Computed values

1. amorphous In-Ga oxide (In:Ga = 3:1), In atom (bonded to 6 O at 2.10 to 2.42 Å), defect-free, quenched sample 3: r²SCAN with semicore states (remark: such values missed their lab check, which had only other elements; a learned potential made the glass) ¹¹⁵In NQCC (C_Q) 211 MHz
2. methylated amorphous SiO2 (a model of SiOCH), with 2.8 Si-CH3 and 1.4 OH per nm², carrying the product of O-H* + Ru(PhEt)(Et-chd) → O-Ru(PhEt)(Et-chd·H)*, reaction Ru(PhEt)(Et-chd·H)* + H2 → RuH(PhEt)(Et-chd·H)* + H* (with that H on an atom that held the fragment), 1.45 nm² cell: ωB97M-V//r²SCAN+rVV10 (remark: not checked against measurements; a lower path may exist; one patch of a glass that a learned potential made; the slab may have a lower form) activation barrier relative to the adsorbed state 1.15 eV, saddle-point energy relative to the isolated reactants 1.09 eV
3. bare Ru(0001), reaction Ti(NMe2)4 → Ti(NMe2)3* + NMe2* (Ti(NMe2)4 = tetrakis(dimethylamido)titanium) at a full inhibitor layer of butanethiol (bound by BuSH → C4H9S* + ½ H2; 5.7 per nm²), 1.57 nm² cell, gas at 10 Pa: transition-state theory on r²SCAN+rVV10 (remark: not checked against measurements; a surface atom is drawn up, over an unknown barrier; from a constrained structure, not a true saddle; the top may be a constrained point on the way into the layer; with estimated vibrations) base-10 logarithm of the Arrhenius A factor for reaction from the adsorbed precursor state in s⁻¹ at 250 °C 8.1, log10(k/s⁻¹) from the adsorbed state at 250 °C -64.1
4. H-covered 4H-SiC(000-1) with bilayer steps, reaction Al(CH3)3(g) + H* → Al(CH3)2* + CH4(g) (exchange with a surface group; the two bonds swap partners) at a surface Si atom at a step's edge, 2.62 nm² cell: transition-state theory on rev-vdW-DF2//r²SCAN+rVV10 (remark: not checked against measurements) decadic logarithm of the rate per available site in 1/s, from the gas phase over the barrier, at 1 Torr and 1100 °C -3.9, decadic logarithm of the rate per available site in 1/s, from the gas phase over the barrier, at 1 Torr and 1350 °C -3.2, decadic logarithm of the rate per available site in 1/s, from the gas phase over the barrier, at 1 Torr and 1600 °C -2.6, log10[k(1100 °C)/s⁻¹], starting from the adsorbed state 5.8, log10[k(1350 °C)/s⁻¹], starting from the adsorbed state 6.8, log10[k(1600 °C)/s⁻¹], starting from the adsorbed state 7.5
5. bare Ru(0001) versus hydroxylated monoclinic ZrO2(-111), with 4.5 bridging OH per nm², initial uptake of tricarbonyl(trimethylenemethane)ruthenium after the inhibitor aniline (100 Pa; a layer with a one-molecule gap in each cell wherever it stays), precursor at 10 Pa: transition-state theory on r²SCAN+rVV10 (no better than guessing on published processes) (remark: this method missed its lab check on sticking probabilities; first steps on ideal surfaces, not a film's selectivity; the limits are for a further step that takes 1 s or no time; this approach missed its lab check on selectivity; uptake on Ru(0001) may be too high) lower bound on the uptake rate on Ru(0001) relative to that on ZrO<sub>2</sub> at 150 °C, as log10 6.5, orders of magnitude by which uptake on Ru(0001) is faster than on ZrO<sub>2</sub> at 150 °C, upper limit 15.3
6. peroxide O-O dimer (self-trapped holes, defect charge +2) in amorphous In-Zn-O (2:1 In:Zn), on atoms within a few Å of an O site at the top of the valence band, originally bonded to Zn at 1.91 Å, Zn at 2.13 Å, In at 2.14 Å, In at 2.18 Å: DD-PBE0 (remark: a learned potential made the glass; not checked against measurements, and a related check on crystals missed; a single hole may be bound too weakly; one site in one model; includes a lasting rearrangement of the glass) effective U of the defect -0.87 eV
7. gas-phase reaction NbCl5 + H2 → NbHCl4 + HCl: ωB97M(2)//PBE0-D3(BJ) (remark: not checked against measurements) ΔH^‡ at 298 K for one step, referenced to isolated reactants 111.7 kJ/mol
8. amorphous In-Ga-Zn-O (In:Ga:Zn = 3:1:2), H atom (neighbours Zn at 1.72 Å (which has 4 O), Zn at 1.89 Å (5 O); nearest O at 2.04 and 2.38 Å) with the most spin in its sphere at interstitial H (charge 0; as H on metal; nearest metals Zn at 1.7 Å, Zn at 1.9 Å, Zn at 2.7 Å, In at 3.0 Å and Zn at 3.1 Å): HSE06 on r²SCAN geometries (remark: a learned potential made the glass; the structure isn't a minimum in HSE06; this form is never the stable one in HSE06) s-orbital spin population in the atom's PAW sphere 0.240 electrons
9. bare (0001) face of cobalt, reaction Hf(NMe2)4 → Hf(NMe2)3* + NMe2* (Hf(NMe2)4 = tetrakis(dimethylamido)hafnium) at a full inhibitor layer of 3-hexyne (bound by hexyne → C6H9* + ½ H2; 3.4 per nm²), 1.47 nm² cell: optB88-vdW//r²SCAN+rVV10 (remark: not checked against measurements; from a constrained structure, not a true saddle) saddle-point energy relative to the isolated reactants 2.64 eV, activation barrier relative to the adsorbed state 3.60 eV
10. gas-phase reaction FeCp2 + HF → FeCpF + CpH: r²SCAN-D4//PBE0-D3(BJ) (remark: not checked against measurements) enthalpy change of the reaction at 298 K 117.9 kJ/mol
11. non-crystalline In<sub>2</sub>O<sub>3</sub>, O atom (of a hydroxyl; neighbours In at 2.19 Å (which has 5 O), In at 2.34 Å (6 O), In at 2.37 Å (6 O); H at 0.992 Å; 0.99 Å from the defect) at interstitial H (charge -1; as a hydroxyl; nearest metals In at 2.6 Å, In at 2.7 Å, In at 3.0 Å, In at 3.2 Å and In at 3.2 Å): LAK on r²SCAN geometries (remark: such values missed their lab check; a learned potential made the glass; it may ionize in a larger cell; metals trap two of the electrons, and in HSE06 such forms are almost never as stable as charge +1; includes a lasting rearrangement of the glass; the sign means little, as η is near 1) ¹⁷O QCC (C_Q) -4.93 MHz, electric field gradient asymmetry parameter 0.85
12. the gas-phase reaction PbMe4 → PbMe3 + Me: r²SCAN-D4//PBE0-D3(BJ) BDE at 298 K 208.4 kJ/mol
13. isolated neutral Ti–Lu diatomic system, lowest electronic state found, spin-unrestricted: scalar-relativistic r²SCAN mean-square total spin ⟨S²⟩ at a distance of 1.3 Å 3.77, mean-square total spin ⟨S²⟩ at a distance of 1.4 Å 3.78, mean-square total spin ⟨S²⟩ at a distance of 1.5 Å 0.77, mean-square total spin ⟨S²⟩ at a distance of 1.6 Å 0.77, mean-square total spin ⟨S²⟩ at a distance of 1.8 Å 8.79, mean-square total spin ⟨S²⟩ at a distance of 2 Å 8.89
14. gas-phase reaction Se(CF3)2 → Se(CF3) + CF3: ωB97M-V//PBE0-D3(BJ) BDE at 298 K 263.5 kJ/mol, ΔG<sub>r</sub> at 298 K and 1 bar 209 kJ/mol, ΔG<sub>r</sub> at 500 K and 1 bar 170 kJ/mol, ΔG<sub>r</sub> at 700 K and 1 bar 132 kJ/mol
15. reaction Ti(N(CH3)2)(NH2)(Cp)* + H* → Ti(NH2)(Cp)* + HN(CH3)2* on N/Ti-terminated TiN(100): RPBE//rev-vdW-DF2 (remark: the saddle is only one stage's, and another may be higher; DFT didn't follow the whole path) activation barrier from reactants adsorbed at infinite separation 1.34 eV
16. HfO2 in P21/c, baddeleyite structure, axes a < b < c, β = 100°, in shear on (110) along [00-1], other stresses relaxed: PBEsol shear component of the Cauchy stress at an imposed shear strain of 1.4% 1.23 GPa, shear component of the Cauchy stress at an imposed shear strain of 3.5% 3.04 GPa, shear component of the Cauchy stress at an imposed shear strain of 7% 5.89 GPa, shear component of the Cauchy stress at an imposed shear strain of 8.8% 7.15 GPa, shear component of the Cauchy stress at an imposed shear strain of 10.5% 8.12 GPa, shear component of the Cauchy stress at an imposed shear strain of 11.5% 8.38 GPa
17. diamond-cubic germanium, Ni<sub>i</sub>, neutral: HSE06 (partly with r²SCAN force constants) + T-matrix (remark: not checked against measurements; rough, as an atom is too loosely held to be harmonic) resonance frequency for phonon scattering 1.6 THz
18. Al<sub>2</sub>O<sub>3</sub> (amorphous) between the (110) faces of two tungsten electrodes, Al atom (bonded to 5 O at 1.79 to 2.05 Å; 5.5 Å into the amorphous Al2O3 from the electrode's outer plane) in a stack: PBEsol ΔSCF on r²SCAN geometries (remark: atoms' shifts narrowly missed their lab check; one small model of the interface; the stack has a lower, rebuilt form; the oxide's binding energies are probably too high) Al 2p XPS peak position in binding energy (E<sub>F</sub> = 0, calibrated to one measured peak) 75.84 eV
19. amorphous In-Ga-Zn-O (In:Ga:Zn = 2:1:3), In atom (with a share of the trapped electrons; neighbours O at 2.08, 2.21, 2.26, 2.28 and 2.37 Å; nearest metal Ga at 2.80 Å; 1.86 Å from the defect) at an O vacancy (charge 0; the missing O was bonded to 1 In, 1 Ga and 2 Zn; nearest metals Ga at 1.7 Å, In at 1.9 Å, Zn at 2.0 Å, Zn at 2.6 Å and Ga at 2.8 Å): HSE06 on r²SCAN geometries (remark: such values missed their lab check, which had only other elements; a learned potential made the glass; it may ionize in a larger cell) ¹¹⁵In NQCC (C_Q) -258 MHz, electric field gradient asymmetry parameter 0.15
20. fluorinated α-Al2O3(0001), with 15.3 F per nm², ligand transfer F* + HI → I* + HF, which hands I to a top Al atom (originally bonded to 3 O and 3 F), 1.37 nm² cell: r²SCAN+rVV10 interatomic I-Al distance in the activated complex (bond made by the reaction) 2.87 angstrom, interatomic H-F distance in the activated complex (bond made by the reaction) 0.96 angstrom, r(H-I) at the TS, bond broken 2.09 angstrom, F-Al distance at the transition state, a bond that the reaction breaks, shorter of two 3.16 angstrom, F-Al distance at the transition state, a bond that the reaction breaks, longer of two 3.31 angstrom, lower bound on the magnitude of the transition-state imaginary frequency 132 cm⁻¹
21. the N-terminated rock-salt TiN(111) / Al-terminated θ-CuAl2(110) junction, listed from the bottom up, matched at 19:7 surface cells, strained by up to 1.4%, each crystal's close-packed rows turned from the last one's by 10°: r2SCAN (remark: this method missed its lab check; an idealized interface; a layer is distorted or partly rebuilt; a lower structure may exist) adhesion energy of CuAl<sub>2</sub> on TiN 2.64 J m⁻²
22. zinc blende GaN with Er on 25% of the cation sites, stress-free, one quasi-random Ga36Er12N48 cell: LDA (remark: not checked against measurements) a-axis lattice parameter 4.622 angstrom
23. H-covered Si(110) with one adatom bound to each topmost Si, etch step (*Si)(*SiH)2SiH + H2(g) → (*SiH)2SiH2 + *SiH (H2 breaking the Si-Si back bond), 1.25 nm² cell: HSE06-D3(BJ)//r²SCAN+rVV10 with a ωB97M-V cluster correction (remark: r2SCAN+rVV10 missed its lab check on barriers) E<sub>a</sub> (from the adsorbed state) 2.89 eV, ΔE<sub>TS</sub> vs. isolated reactants 2.84 eV, reverse barrier 2.50 eV
24. bare (110) face of tungsten, reaction [C4H10O3P]H* + Mo(NtBu)2(NMe2)2 → [C4H10O3P]Mo(NtBu)2(NMe2)* + HNMe2 (Mo(NtBu)2(NMe2)2 = bis(tert-butylimido)bis(dimethylamido)molybdenum) at a full inhibitor layer of butylphosphonic acid (bound by BuPO3H2 → PC4H10O3* + ½ H2; 5.4 per nm²), less one molecule per cell,, 1.48 nm² cell, gas at 10 Pa: transition-state theory on rev-vdW-DF2//r²SCAN+rVV10 (remark: not checked against measurements; from a constrained structure, not a true saddle; other bonds change too; the reference layer relaxed to a lower form; the top may be a constrained point on the way into the layer; with estimated vibrations) Arrhenius activation energy of the reaction from the adsorbed state at 250 °C 0.96 eV, log10(k/s⁻¹) from the adsorbed state at 250 °C 0.0, base-10 logarithm of the reactive sticking coefficient, 250 °C -15.0
25. an extra Cu atom in organosilicate glass (SiCOH) with one methyl group to each Si, charge -1, Fermi level at mid-gap, mean over cells' lowest sites: r2SCAN (remark: not checked against measurements; the glass is a bond-switching model) formation energy with μ_Cu = E(bulk Cu) 3.85 eV, solution energy relative to an isolated Cu atom -0.05 eV
26. YNi<sub>4</sub>Si in No. 65, with the a axis shorter than b: r²SCAN + spin-orbit coupling (remark: not checked against measurements) electron-phonon coupling constant λ 0.267, transport electron-phonon coupling constant λ<sub>tr</sub> along a 0.265, λ<sub>tr</sub> (∥ b) 0.279, λ<sub>tr</sub>,c 0.258, Allen-Dynes logarithmic average phonon frequency 20.8 meV
27. gaseous Si(NEtMe)(OMe)2⁻, singlet, anion of: (ethylmethylamido)dimethoxosilicon: ωB97X-D3(BJ) Hirshfeld charge q(Si) 0.02 e, net charge on the NEtMe moiety from Hirshfeld population analysis -0.36 e, partial charge on each coordinated methoxy group in the Hirshfeld scheme -0.33 e
28. Pd(111) at zero adsorbate coverage, etch step Cl2(g) → 2 Cl (each on 3 Pd) (Cl2 breaking its Cl-Cl bond), 1.05 nm² cell: rev-vdW-DF2//r²SCAN+rVV10 (remark: not checked against measurements; its electronic state is in doubt) ΔE<sub>rxn</sub> (separated reactants → product) -3.45 eV
29. a-SiOCN (11 at.% H, Si<sub>40</sub>O<sub>40</sub>N<sub>18</sub>C<sub>10</sub>H<sub>14</sub> supercell), reaction Si-N + H2 → Si-H + H-N of one molecule with one Si-N bond, at one 1.73 Å bond picked as typical, with the attacked Si bonded to 2 O, 1 N and 1 C, and the leaving N to 3 Si at angles of 116° and 118° to the bond: PBE0-D3(BJ) on r²SCAN+rVV10 geometries (remark: the glass is a bond-switching model) computed supercell bandgap at the Γ point prior to insertion of the molecule 6.46 eV, computed Γ-point electronic gap of the cell in the initial state (molecule in place, not yet reacted) 6.50 eV
30. the gas-phase dissociative electron attachment e⁻ + Co(allyl)(CO)2 → Co(CO)2⁻ + allyl: B2GP-PLYP-D3(BJ)//ωB97X-D3(BJ) (remark: not checked against measurements; the double hybrid and the other functionals disagree; a ground state's spin is unsure) thermodynamic threshold energy at 0 K 3.36 eV
31. a-Ga-Zn-O (cation ratio Ga:Zn = 5:1), Zn atom (bonded to 4 O; 3.23 Å from the defect) at interstitial H (charge -1; as H on metal; nearest metals Zn at 1.7 Å, Ga at 1.7 Å, Zn at 3.1 Å, Ga at 3.2 Å and Zn at 3.2 Å): r2SCAN (remark: such values missed their lab check; a learned potential made the glass; usually not the lowest form at this charge; includes a lasting rearrangement of the glass) ⁶⁷Zn quadrupole coupling C_Q (eQV_zz/h) -12.9 MHz, electric field gradient asymmetry parameter 0.49
32. SiHCl3 adsorbed on Si-terminated tetragonal WSi2(112): RPBE//rev-vdW-DF2 (remark: the same calculation in rev-vdW-DF2 missed its lab check) energy of adsorption (negative = exothermic) 0.22 eV, E<sub>f</sub> [HCl(g)/SiH<sub>4</sub>(g)/H<sub>2</sub>(g) reference] -1.92 eV